First-principles data

formula; case; theory; remark; barrier to permeation (highest point of the easiest path through the glass, relative to the free gas) [eV]; barrier to diffusion (highest point of the easiest path through the glass, relative to the lowest site) [eV]; zero-point correction to the barrier to permeation [eV]
OSG network (SiCOH) of composition Si22C22O33H66 with as many CH3 groups as silicon atoms; one Kr atom, diffusion bottleneck in a single cell, its center 1.68 Å from the closest atom of the guest-free glass, closest contact d(Kr–H) = 2.71 Å; r2SCAN+rVV10; "not checked against measurements; the glass is a bond-switching model; the gas only turns or shifts at the saddle; the top is approximate, as no saddle converged"; 0.36; 0.58; 0.01